formula & symmetry & method & net moment [μB/atom] \\
\hline
Ba$_2$TiS$_4$ & #62 & r²SCAN+rVV10 & 0.00 \\
pyrochlore lanthanum hafnate & #227 & r2SCAN & 0.00 \\
Fe$_2$Co$_2$Al$_7$ & #166 & r2SCAN & 0.00 \\
GdZnIn & P63/mmc & r2SCAN & 2.51 \\
Bi3AsTe6 & R3m & HSE06 & 0.00 \\
Na3BrCl2 & P-3m1 & r2SCAN & 0.00 \\
ZnSiAsP & Cc & r²SCAN+rVV10 & 0.00 \\
Fe$_2$Ti$_2$O$_7$ & #12 & r²SCAN+U & 0.00 \\